DFT results

DFT (PBEsol) run on CrCo2NiN (P4/mmm) finished: volume = 10.0 Å³ per atom